HSE06 hybrid DFT predicts that a (010)-oriented Mo3Nb2Ta surface [Amm2, no. 38] (9.6 Å thick) has a N(E) within ~0.2 eV of E_F of 0.743 states/eV per atom.
DFT-LDA predicts that a slab model of the (100) surface of AlGeSc (thickness: approx. 8 Å, indexing: ordered cell, substitution: In for outermost Al) has a N(E) within ~0.2 eV of E_F of 0.508 states/eV per atom.
HSE06 hybrid DFT predicts that a (110)-oriented HfMo4Ta5 surface [P4/mmm, no. 123] (4.5 Å thick) (remark: doubtful) has a N(E) within ~0.2 eV of E_F of 0.884 states/eV per atom.
AM05 predicts that the (11-20) surface of LaZnSi [P-6m2] (10.4 Å film) has a N(E) within ~0.2 eV of E_F of 0.739 states/eV per atom.